According to RPBE on rescaled rev-vdW-DF2 geometries, Cu_Mo in MoSi₂(112) (tetragonal, Si-terminated, site depth 5.0 Å) (remark: the same calculation in rev-vdW-DF2 missed its lab check on pure metals) has an E_sub (Cu replacing Mo, solid Cu and Mo as references) of 2.83 eV.